First-principles data

LAK on r2SCAN geometries run on InAlP₂ (P-4m2) with a substitutional C concentration of 6.8×10²⁰/cm³ (6.25% of Al lattice sites), ordered alloy, periodic array of neutral dopants, at the undoped r2SCAN lattice, site symmetry m, no spin-orbit coupling (remark: not checked against measurements; another form is close in energy, and other methods may prefer it) finished: calculated average energy of the spin-majority C p gap state, referenced to the valence-band maximum = 0.41 eV, calculated lower edge of the majority-spin C p in-gap level relative to the valence band maximum = 0.35 eV, calculated upper edge of the majority-spin C p in-gap level relative to the VBM = 0.49 eV, occupancy f of the majority-spin gap level with C p character = 100 %, share on C of the majority-spin C p level in the gap = 31 %